Calculated properties

An O atom (neighbours Ga at 1.86 Å (which has 4 O), Zn at 1.99 Å (4 O), Zn at 2.09 Å (4 O), In at 2.18 Å (6 O)) in amorphous In-Ga-Zn oxide (In:Ga:Zn = 2:1:3) (defect-free, quenched sample 7, 1 eV broadening, energy scale calibrated to ZnO's measured peak) was studied in r2SCAN with half a core hole (remark: such values missed their lab check; a learned potential made the glass), where its E_onset (O K-edge, σ = 0.25 Mb) equals 532.68 eV, its O K-edge absorption centroid position in the 528–548 eV window equals 538.58 eV, its E_peak (O K-edge XAS, peak 1 of 2) equals 536.0 eV and its energy of the 2nd of 2 peaks in the O K-edge XANES equals 537.8 eV. An O atom (of a hydroxyl; neighbours In at 2.18 Å (which has 6 O), In at 2.20 Å (6 O), In at 2.24 Å (6 O); H at 1.022 Å; 1.02 Å from the defect) at interstitial H (charge +1; as a hydroxyl; nearest metals In at 2.4 Å, In at 2.4 Å, In at 2.8 Å, In at 2.9 Å and In at 2.9 Å) in a-In-Ga-O (cation ratio In:Ga = 3:1) (broadened by 1 eV, energy scale aligned to the experimental peak of ZnO) was studied in r2SCAN with half a core hole (remark: such values missed their lab check; a learned potential made the glass), where its E_onset (O K-edge, σ = 0.25 Mb) equals 532.86 eV, its O K-edge absorption centroid position in the 528–548 eV window equals 540.34 eV, its E_peak (O K-edge XAS, peak 1 of 2) equals 534.8 eV and its energy of the 2nd of 2 peaks in the O K-edge XANES equals 541.9 eV. An O atom (neighbours Ga at 1.89 Å (which has 3 O), Ga at 1.89 Å (5 O), Zn at 1.96 Å (4 O); 3.18 Å from the defect) at an O vacancy (charge 0; the missing O was bonded to 2 Ga and 1 Zn; nearest metals Zn at 1.5 Å, Ga at 1.9 Å, Ga at 2.4 Å, Ga at 2.9 Å and Zn at 3.2 Å) in a-Ga-Zn-O (cation ratio Ga:Zn = 1:2) (broadened by 1 eV, energy scale aligned to the experimental peak of ZnO) was studied in LAK with a full core hole on r2SCAN geometries (remark: such values missed their lab check; a learned potential made the glass; includes a lasting rearrangement of the glass), where its E_onset (O K-edge, σ = 0.25 Mb) equals 532.10 eV, its O K-edge absorption centroid position in the 528–548 eV window equals 538.67 eV, its E_peak (O K-edge XAS, peak 1 of 3) equals 534.7 eV, its energy of the 2nd of 3 peaks in the O K-edge XANES equals 536.9 eV and its O K-edge XAS peak energy E_peak (3rd of 3) equals 544.0 eV. Within LAK with a full core hole on r2SCAN geometries, an O atom (neighbours Ga at 1.87 Å (which has 4 O), In at 2.09 Å (5 O), In at 2.21 Å (7 O), Zn at 2.44 Å (5 O)) in amorphous InGaZnO_x (In/Ga/Zn molar ratio 1/1/2) (undefected host, quenched structure no. 5, broadening width 1 eV, energies corrected to reproduce the experimental peak in ZnO) (remark: such values missed their lab check; a learned potential made the glass) is found to have an E_onset (O K-edge, σ = 0.25 Mb) of 531.36 eV, an O K-edge absorption centroid position in the 528–548 eV window of 538.52 eV, an E_peak (O K-edge XAS, peak 1 of 2) of 532.9 eV and an energy of the 2nd of 2 peaks in the O K-edge XANES of 537.1 eV. An O atom (of a hydroxyl; neighbours Ga at 1.92 Å (which has 5 O), Zn at 2.09 Å (4 O), Zn at 2.13 Å (4 O); H at 0.979 Å; 0.98 Å from the defect) at interstitial H (charge +1; as a hydroxyl; nearest metals Zn at 2.4 Å, Zn at 2.4 Å, Zn at 2.4 Å, Ga at 2.4 Å and In at 2.7 Å) in amorphous InGaZnO4 of low density (5.53 g/cm³) (1 eV broadening, energy scale calibrated to ZnO's measured peak) was studied in LAK with a full core hole on r2SCAN geometries (remark: such values missed their lab check; a learned potential made the glass), where its E_onset (O K-edge, σ = 0.25 Mb) equals 534.06 eV, its O K-edge absorption centroid position in the 528–548 eV window equals 539.32 eV, its E_peak (O K-edge XAS, peak 1 of 2) equals 537.1 eV and its energy of the 2nd of 2 peaks in the O K-edge XANES equals 539.4 eV. An O atom (neighbours In at 2.02 Å (which has 5 O), In at 2.10 Å (6 O), In at 2.13 Å (6 O)) in a-In-Zn-O (cation ratio In:Zn = 2:1) (undefected host, quenched structure no. 7, broadening width 1 eV, energies corrected to reproduce the experimental peak in ZnO) was studied in r2SCAN with a full core hole (remark: such values missed their lab check; a learned potential made the glass), where its E_onset (O K-edge, σ = 0.25 Mb) equals 531.39 eV, its O K-edge absorption centroid position in the 528–548 eV window equals 538.24 eV, its E_peak (O K-edge XAS, peak 1 of 3) equals 533.1 eV, its energy of the 2nd of 3 peaks in the O K-edge XANES equals 537.5 eV and its O K-edge XAS peak energy E_peak (3rd of 3) equals 543.3 eV. An O atom (neighbours Ga at 1.82 Å (which has 4 O), Ga at 1.84 Å (4 O), Ga at 2.11 Å (5 O)) in amorphous In-Ga-Zn oxide (In:Ga:Zn = 1:4:1) (defect-free, quenched sample 2, 1 eV broadening, energy scale calibrated to ZnO's measured peak) was studied in r2SCAN with half a core hole (remark: such values missed their lab check; a learned potential made the glass), where its E_onset (O K-edge, σ = 0.25 Mb) equals 532.54 eV, its O K-edge absorption centroid position in the 528–548 eV window equals 538.98 eV, its E_peak (O K-edge XAS, peak 1 of 2) equals 534.5 eV and its energy of the 2nd of 2 peaks in the O K-edge XANES equals 538.0 eV. Within r2SCAN with a full core hole, a random O atom in amorphous InGaZnO_x (In/Ga/Zn molar ratio 1/2/1) (pristine) (remark: such values missed their lab check; a learned potential made the glass) is found to have a mean of 64 site-resolved O K-edge NEXAFS onsets (threshold of 0.25 Mb, spectra broadened by 1 eV and calibrated to the experimental peak of ZnO) of 532.27 eV, an onset energy E_onset of the O K absorption edge at 0.25 Mb (smallest of 64 site values, 1 eV broadening, calibrated against the measured ZnO peak) of 531.06 eV, an onset energy E_onset of the O K absorption edge at 0.25 Mb (largest of 64 site values, 1 eV broadening, calibrated against the measured ZnO peak) of 533.23 eV, a 1σ dispersion in the onset position of the oxygen K absorption edge over 64 sites of 0.46 eV, a photon energy at which the O K-edge cross-section first reaches 0.25 Mb, averaged over the 6 sites bonded to 2 Ga and 1 Zn (1 eV broadening, calibrated to the measured ZnO peak) of 532.64 eV and an O K-edge XAS onset energy averaged over the 3 sites coordinated by 3 Ga (at a cross section of 0.25 Mb, broadened by 1 eV, aligned to the experimental ZnO peak) of 532.89 eV. An O atom (neighbours Ga at 1.85 Å (which has 4 O), Ga at 1.92 Å (5 O), Ga at 1.95 Å (5 O)) in Ga2O3 in the amorphous phase (undefected host, quenched structure no. 8, broadening width 1 eV, energies corrected to reproduce the experimental peak in ZnO) was studied in LAK with a full core hole on r2SCAN geometries (remark: such values missed their lab check; a learned potential made the glass), where its E_onset (O K-edge, σ = 0.25 Mb) equals 532.64 eV, its O K-edge absorption centroid position in the 528–548 eV window equals 538.89 eV, its E_peak (O K-edge XAS, peak 1 of 3) equals 535.5 eV, its energy of the 2nd of 3 peaks in the O K-edge XANES equals 540.1 eV and its O K-edge XAS peak energy E_peak (3rd of 3) equals 542.3 eV. An O atom (neighbours Zn at 2.11 Å (which has 5 O), Zn at 2.16 Å (4 O), In at 2.17 Å (5 O), In at 2.18 Å (3 O); 2.62 Å from the defect) at an O vacancy (charge 0; the missing O was bonded to 2 In and 1 Zn; nearest metals In at 1.2 Å, In at 2.1 Å, Zn at 2.2 Å, Zn at 3.1 Å and In at 3.4 Å) in amorphous In-Zn oxide (In:Zn = 5:1) (1 eV broadening, energy scale calibrated to ZnO's measured peak) was studied in r2SCAN with half a core hole (remark: such values missed their lab check; a learned potential made the glass), where its E_onset (O K-edge, σ = 0.25 Mb) equals 530.83 eV, its O K-edge absorption centroid position in the 528–548 eV window equals 538.27 eV, its E_peak (O K-edge XAS, peak 1 of 5) equals 532.3 eV, its energy of the 2nd of 5 peaks in the O K-edge XANES equals 535.1 eV, its O K-edge XAS peak energy E_peak (3rd of 5) equals 536.5 eV and its O K-edge XANES peak energy (peak 4 of 5) equals 540.4 eV. An O atom (neighbours Ga at 1.86 Å (which has 4 O), Ga at 1.91 Å (4 O), In at 2.13 Å (5 O)) in amorphous InGaZnO_x (In/Ga/Zn molar ratio 2/3/1) (defect-free, quenched sample 7, rearranged to a lower-energy structure, broadened by 1 eV, energy axis aligned to the experimental ZnO peak) was studied in r2SCAN with a full core hole (remark: such values missed their lab check; a learned potential made the glass), where its E_onset (O K-edge, σ = 0.25 Mb) equals 532.68 eV, its O K-edge absorption centroid position in the 528–548 eV window equals 538.50 eV, its E_peak (O K-edge XAS, peak 1 of 4) equals 534.5 eV, its energy of the 2nd of 4 peaks in the O K-edge XANES equals 536.1 eV, its O K-edge XAS peak energy E_peak (3rd of 4) equals 541.9 eV and its O K-edge XANES peak energy (peak 4 of 4) equals 547.0 eV. Within r2SCAN with a full core hole, an O atom (neighbours Ga at 1.85 Å (which has 4 O), Ga at 1.86 Å (4 O), Zn at 1.99 Å (4 O)) in a-Ga-Zn-O (cation ratio Ga:Zn = 2:1) (undefected host, quenched structure no. 8, broadening width 1 eV, energies corrected to reproduce the experimental peak in ZnO) (remark: such values missed their lab check; a learned potential made the glass) is found to have an E_onset (O K-edge, σ = 0.25 Mb) of 532.44 eV, an O K-edge absorption centroid position in the 528–548 eV window of 538.65 eV, an E_peak (O K-edge XAS, peak 1 of 3) of 534.1 eV, an energy of the 2nd of 3 peaks in the O K-edge XANES of 538.4 eV and an O K-edge XAS peak energy E_peak (3rd of 3) of 540.3 eV. Within r2SCAN with a full core hole, an O atom (neighbours Zn at 1.90 Å (which has 4 O), In at 2.13 Å (6 O), In at 2.17 Å (6 O), In at 2.40 Å (6 O)) in amorphous InGaZnO_x (In/Ga/Zn molar ratio 5/1/6) (undefected host, quenched structure no. 7, broadening width 1 eV, energies corrected to reproduce the experimental peak in ZnO) (remark: such values missed their lab check; a learned potential made the glass) is found to have an E_onset (O K-edge, σ = 0.25 Mb) of 531.88 eV, an O K-edge absorption centroid position in the 528–548 eV window of 538.27 eV, an E_peak (O K-edge XAS, peak 1 of 3) of 534.1 eV, an energy of the 2nd of 3 peaks in the O K-edge XANES of 538.7 eV and an O K-edge XAS peak energy E_peak (3rd of 3) of 545.2 eV. Within r2SCAN with a full core hole, an O atom (neighbours Ga at 1.85 Å (which has 5 O), Ga at 1.87 Å (4 O), Ga at 2.06 Å (5 O)) in a-Ga-Zn-O (cation ratio Ga:Zn = 5:1) (undefected host, quenched structure no. 4, broadening width 1 eV, energies corrected to reproduce the experimental peak in ZnO) (remark: such values missed their lab check; a learned potential made the glass) is found to have an E_onset (O K-edge, σ = 0.25 Mb) of 532.50 eV, an O K-edge absorption centroid position in the 528–548 eV window of 538.91 eV, an E_peak (O K-edge XAS, peak 1 of 3) of 534.2 eV, an energy of the 2nd of 3 peaks in the O K-edge XANES of 537.6 eV and an O K-edge XAS peak energy E_peak (3rd of 3) of 543.9 eV. Within r2SCAN with half a core hole, an O atom (neighbours Ga at 1.87 Å (which has 4 O), Zn at 2.00 Å (4 O), Zn at 2.06 Å (3 O), Zn at 2.08 Å (4 O)) in amorphous Ga-Zn oxide (Ga:Zn = 1:5) (defect-free, quenched sample 1, 1 eV broadening, energy scale calibrated to ZnO's measured peak) (remark: such values missed their lab check; a learned potential made the glass) is found to have an E_onset (O K-edge, σ = 0.25 Mb) of 532.24 eV, an O K-edge absorption centroid position in the 528–548 eV window of 538.79 eV and a position of the only O K-edge absorption peak of 537.1 eV. An O atom (neighbours Zn at 1.97 Å (which has 4 O), Zn at 2.03 Å (5 O), In at 2.21 Å (6 O), In at 2.22 Å (6 O); 3.74 Å from the defect) at an O vacancy (charge +2; the missing O was bonded to 3 In; nearest metals In at 2.1 Å, In at 2.3 Å, In at 2.9 Å, Zn at 2.9 Å and Zn at 3.1 Å) in a-In-Zn-O (cation ratio In:Zn = 1:5) (broadened by 1 eV, energy scale aligned to the experimental peak of ZnO) was studied in LAK with a full core hole on r2SCAN geometries (remark: such values missed their lab check; a learned potential made the glass; includes a lasting rearrangement of the glass), where its E_onset (O K-edge, σ = 0.25 Mb) equals 531.56 eV, its O K-edge absorption centroid position in the 528–548 eV window equals 538.40 eV, its E_peak (O K-edge XAS, peak 1 of 3) equals 533.6 eV, its energy of the 2nd of 3 peaks in the O K-edge XANES equals 537.0 eV and its O K-edge XAS peak energy E_peak (3rd of 3) equals 539.1 eV. Within r2SCAN with a full core hole, the mean spectrum of 8 random O atoms in a-In-Zn-O (cation ratio In:Zn = 1:2) (undefected host, quenched structure no. 6, broadening width 1 eV, energies corrected to reproduce the experimental peak in ZnO) (remark: such values missed their lab check; a learned potential made the glass) is found to have an E_onset (O K-edge, σ = 0.25 Mb) of 531.69 eV, an O K-edge absorption centroid position in the 528–548 eV window of 538.38 eV, an E_peak (O K-edge XAS, peak 1 of 2) of 533.8 eV and an energy of the 2nd of 2 peaks in the O K-edge XANES of 537.5 eV. Within r2SCAN with half a core hole, an O atom (neighbours Ga at 1.92 Å (which has 4 O), Ga at 2.00 Å (4 O), Zn at 2.06 Å (4 O), Zn at 2.26 Å (4 O); 2.39 Å from the defect) at an O vacancy (charge +2; the missing O was bonded to 1 Ga and 3 Zn; nearest metals Ga at 2.0 Å, Zn at 2.1 Å, Zn at 2.7 Å, Zn at 2.8 Å and Ga at 3.4 Å) in amorphous In-Ga-Zn oxide (In:Ga:Zn = 1:3:6) (1 eV broadening, energy scale calibrated to ZnO's measured peak) (remark: such values missed their lab check; a learned potential made the glass) is found to have an E_onset (O K-edge, σ = 0.25 Mb) of 532.44 eV, an O K-edge absorption centroid position in the 528–548 eV window of 538.56 eV, an E_peak (O K-edge XAS, peak 1 of 3) of 535.3 eV, an energy of the 2nd of 3 peaks in the O K-edge XANES of 545.1 eV and an O K-edge XAS peak energy E_peak (3rd of 3) of 547.0 eV. An O atom (neighbours Zn at 1.90 Å (which has 4 O), Zn at 2.02 Å (4 O), Zn at 2.04 Å (4 O), In at 2.07 Å (5 O); 2.38 Å from the defect) at an O vacancy (charge +2; the missing O was bonded to 2 In and 2 Zn; nearest metals Zn at 2.3 Å, Zn at 2.4 Å, In at 2.5 Å, In at 2.6 Å and Zn at 2.9 Å) in a-In-Zn-O (cation ratio In:Zn = 1:3) (broadened by 1 eV, energy scale aligned to the experimental peak of ZnO) was studied in r2SCAN with a full core hole (remark: such values missed their lab check; a learned potential made the glass), where its E_onset (O K-edge, σ = 0.25 Mb) equals 531.88 eV, its O K-edge absorption centroid position in the 528–548 eV window equals 538.72 eV, its E_peak (O K-edge XAS, peak 1 of 3) equals 533.3 eV, its energy of the 2nd of 3 peaks in the O K-edge XANES equals 536.0 eV and its O K-edge XAS peak energy E_peak (3rd of 3) equals 538.0 eV. An O atom (neighbours Ga at 1.93 Å (which has 5 O), Ga at 1.95 Å (5 O), In at 2.27 Å (6 O), In at 2.47 Å (6 O)) in amorphous In-Ga-Zn oxide (In:Ga:Zn = 3:2:1) (defect-free, quenched sample 7, 1 eV broadening, energy scale calibrated to ZnO's measured peak) was studied in r2SCAN with half a core hole (remark: such values missed their lab check; a learned potential made the glass), where its E_onset (O K-edge, σ = 0.25 Mb) equals 531.69 eV, its O K-edge absorption centroid position in the 528–548 eV window equals 538.88 eV, its E_peak (O K-edge XAS, peak 1 of 3) equals 533.6 eV, its energy of the 2nd of 3 peaks in the O K-edge XANES equals 538.1 eV and its O K-edge XAS peak energy E_peak (3rd of 3) equals 542.0 eV. Within r2SCAN with half a core hole, a hydroxyl's O at interstitial H (charge +1) in amorphous InGaZnO_x (In/Ga/Zn molar ratio 10/1/1) (remark: such values missed their lab check; a learned potential made the glass; some sites aren't minima in HSE06; some sites include a lasting rearrangement of the glass) is found to have an O K-edge XAS onset energy averaged over the 13 sites coordinated by 3 In (at a cross section of 0.25 Mb, broadened by 1 eV, aligned to the experimental ZnO peak) of 533.29 eV, an E_centroid (O K-edge XAS, 528–548 eV, 1 eV broadening, calibrated to expt. ZnO peak, avg. of 28 sites) of 539.92 eV, an O K-edge XANES centroid energy (min. of 28 sites, range 528–548 eV, broadening 1 eV, calibrated to the expt. ZnO peak) of 539.47 eV, a normalized first moment of the O K-edge XAS over 528–548 eV (1 eV broadening, energy axis aligned to the experimental ZnO peak, highest of 28 sites) of 540.45 eV, a 1σ of the O K-edge XANES centroid (N = 28 sites) of 0.27 eV and a site-averaged O K-edge XANES centroid for O coordinated by 2 In (6 sites, range 528–548 eV, broadening 1 eV, aligned to the experimental ZnO peak) of 539.83 eV. An O atom (neighbours In at 2.10 Å (which has 5 O), In at 2.16 Å (6 O), In at 2.19 Å (6 O)) in In2O3 in the amorphous phase (defect-free, quenched sample 2, rearranged to a lower-energy structure, broadened by 1 eV, energy axis aligned to the experimental ZnO peak) was studied in LAK with a full core hole on r2SCAN geometries (remark: such values missed their lab check; a learned potential made the glass), where its E_onset (O K-edge, σ = 0.25 Mb) equals 530.79 eV, its O K-edge absorption centroid position in the 528–548 eV window equals 538.09 eV, its E_peak (O K-edge XAS, peak 1 of 2) equals 533.3 eV and its energy of the 2nd of 2 peaks in the O K-edge XANES equals 536.7 eV. Within LAK with a full core hole on r2SCAN geometries, an O atom (neighbours Zn at 1.97 Å (which has 4 O), Zn at 2.09 Å (5 O), In at 2.10 Å (5 O), In at 2.18 Å (6 O)) in amorphous In-Ga-Zn oxide (In:Ga:Zn = 2:1:2) (defect-free, quenched sample 7, 1 eV broadening, energy scale calibrated to ZnO's measured peak) (remark: such values missed their lab check; a learned potential made the glass) is found to have an E_onset (O K-edge, σ = 0.25 Mb) of 531.64 eV, an O K-edge absorption centroid position in the 528–548 eV window of 538.51 eV, an E_peak (O K-edge XAS, peak 1 of 2) of 534.9 eV and an energy of the 2nd of 2 peaks in the O K-edge XANES of 542.0 eV. Within r2SCAN with a full core hole, an O atom (neighbours Ga at 1.82 Å (which has 4 O), Ga at 1.94 Å (5 O), In at 2.16 Å (6 O)) in a-In-Ga-O (cation ratio In:Ga = 2:1) (undefected host, quenched structure no. 5, broadening width 1 eV, energies corrected to reproduce the experimental peak in ZnO) (remark: such values missed their lab check; a learned potential made the glass) is found to have an E_onset (O K-edge, σ = 0.25 Mb) of 532.26 eV, an O K-edge absorption centroid position in the 528–548 eV window of 538.75 eV, an E_peak (O K-edge XAS, peak 1 of 3) of 534.5 eV, an energy of the 2nd of 3 peaks in the O K-edge XANES of 538.2 eV and an O K-edge XAS peak energy E_peak (3rd of 3) of 546.3 eV. An O atom (neighbours Zn at 1.84 Å (which has 4 O), Zn at 1.90 Å (4 O), In at 2.09 Å (5 O)) in a-In-Zn-O (cation ratio In:Zn = 1:1) (undefected host, quenched structure no. 5, broadening width 1 eV, energies corrected to reproduce the experimental peak in ZnO) was studied in r2SCAN with a full core hole (remark: such values missed their lab check; a learned potential made the glass), where its E_onset (O K-edge, σ = 0.25 Mb) equals 531.33 eV, its O K-edge absorption centroid position in the 528–548 eV window equals 538.49 eV, its E_peak (O K-edge XAS, peak 1 of 4) equals 533.8 eV, its energy of the 2nd of 4 peaks in the O K-edge XANES equals 537.3 eV, its O K-edge XAS peak energy E_peak (3rd of 4) equals 541.2 eV and its O K-edge XANES peak energy (peak 4 of 4) equals 546.3 eV.